Calculated properties

r²SCAN+rVV10 run on Nb5 Sb2 Si1 (space group I4/mcm, No. 140) finished: modulus of elasticity in shear = 95 GPa, modulus of elasticity in tension = 243 GPa
r²SCAN+rVV10 run on Au2 Cd1 O4 Sn1 (space group P2/m, No. 10) finished: modulus of elasticity in shear = 33 GPa, modulus of elasticity in tension = 92 GPa
r²SCAN run on Ge1 S2 Y3 (space group Immm, No. 71) finished: modulus of elasticity in shear = 58 GPa, modulus of elasticity in tension = 142 GPa
r²SCAN+U run on Cu1 O3 V1 (space group R3c, No. 161) finished: modulus of elasticity in shear = 40 GPa, modulus of elasticity in tension = 109 GPa
r²SCAN+U run on Cu3 O12 Ta2 Ti2 (space group Pn-3, No. 201) finished: modulus of elasticity in shear = 117 GPa, modulus of elasticity in tension = 301 GPa
r²SCAN+U run on Ca2V5O14 (space group P1) finished: modulus of elasticity in shear = 26 GPa, modulus of elasticity in tension = 67 GPa
r²SCAN+rVV10 run on ordered GaSb₀.₇₅As₀.₂₅ (space group I-42m, No. 121) finished: modulus of elasticity in shear = 37 GPa, modulus of elasticity in tension = 93 GPa
r²SCAN+rVV10 run on ordered AgRh₂Ir₃Sb₄Te₃.₅Se₄.₅ (space group P3, No. 143) finished: modulus of elasticity in shear = 67 GPa, modulus of elasticity in tension = 170 GPa
r²SCAN run on titanium monoxide (space group P-62m, No. 189) finished: modulus of elasticity in shear = 145 GPa, modulus of elasticity in tension = 360 GPa
r²SCAN run on PbGa2Al3TaO11 (space group P63mc) finished: modulus of elasticity in shear = 72 GPa, modulus of elasticity in tension = 189 GPa
r²SCAN run on BaGe3 (space group P63/mmc) finished: modulus of elasticity in shear = 19 GPa, modulus of elasticity in tension = 48 GPa
PBEsol run on C3 Ta4 (space group P6₃/mmc, No. 194) finished: modulus of elasticity in shear = 180 GPa, modulus of elasticity in tension = 449 GPa
r²SCAN run on Al1 As1 Si2 (space group R3m, No. 160) finished: modulus of elasticity in shear = 55 GPa, modulus of elasticity in tension = 134 GPa
r²SCAN+rVV10 run on Ni2 S6 Zr3 (space group R3c, No. 161) finished: modulus of elasticity in shear = 51 GPa, modulus of elasticity in tension = 130 GPa
r²SCAN run on Ni3PtZn4 (space group I4/mmm) finished: modulus of elasticity in shear = 72 GPa, modulus of elasticity in tension = 191 GPa
r²SCAN run on Ga2 Ge1 Mg1 Sb4 (space group I-4, No. 82) finished: modulus of elasticity in shear = 26 GPa, modulus of elasticity in tension = 65 GPa
r²SCAN+U run on calcite-type iron borate finished: modulus of elasticity in shear = 104 GPa, modulus of elasticity in tension = 264 GPa [measured: shear modulus = 115.1 GPa (trigonal, 298 K, Hill average of single-crystal stiffnesses, Brillouin scattering)]
r²SCAN run on InSi4P (space group C2) finished: modulus of elasticity in shear = 40 GPa, modulus of elasticity in tension = 100 GPa
r²SCAN run on Al5 O12 Sc3 (space group Ia-3d, No. 230) finished: modulus of elasticity in shear = 112 GPa, modulus of elasticity in tension = 282 GPa
r²SCAN run on In2 Ir1 Zn1 (space group P4₂/mnm, No. 136) finished: modulus of elasticity in shear = 58 GPa, modulus of elasticity in tension = 148 GPa
r²SCAN+rVV10 run on Ba2 O6 Ta1 Zn1 (space group Fm-3m, No. 225) finished: modulus of elasticity in shear = 60 GPa, modulus of elasticity in tension = 156 GPa
r²SCAN+rVV10 run on Cl5 Cs1 I2 (space group P2₁/m, No. 11) finished: modulus of elasticity in shear = 5.3 GPa, modulus of elasticity in tension = 14 GPa
r²SCAN+rVV10 run on Ge3 Li1 N4 (space group Pbca, No. 61) finished: modulus of elasticity in shear = 87 GPa, modulus of elasticity in tension = 213 GPa
r²SCAN run on sodium arsenide (space group P6₃/mmc, No. 194) finished: modulus of elasticity in shear = 16 GPa, modulus of elasticity in tension = 39 GPa
PBEsol run on Os4GaSi3 (space group P4/mmm) finished: modulus of elasticity in shear = 116 GPa, modulus of elasticity in tension = 307 GPa
r²SCAN run on Ga1 Y4 Zn3 (space group R-3m, No. 166) finished: modulus of elasticity in shear = 41 GPa, modulus of elasticity in tension = 103 GPa
r²SCAN+rVV10 run on 2H-AuAlO₂ finished: modulus of elasticity in shear = 78 GPa, modulus of elasticity in tension = 206 GPa
r²SCAN+rVV10 run on Ag1 Cs1 In2 Te4 (space group P3₁21, No. 152) finished: modulus of elasticity in shear = 13 GPa, modulus of elasticity in tension = 32 GPa
r²SCAN run on SrCaPbZr3O9 (space group Pnma) finished: modulus of elasticity in shear = 84 GPa, modulus of elasticity in tension = 214 GPa
r²SCAN+rVV10 run on Li4 P2 Zn1 (space group R3m, No. 160) finished: modulus of elasticity in shear = 46 GPa, modulus of elasticity in tension = 107 GPa
PBEsol run on Ge2 Ta3 V6 W1 (space group P3m1, No. 156) finished: modulus of elasticity in shear = 81 GPa, modulus of elasticity in tension = 215 GPa
r²SCAN+rVV10 run on Ba9Cd4Sb8Te (space group Imm2) finished: modulus of elasticity in shear = 16 GPa, modulus of elasticity in tension = 41 GPa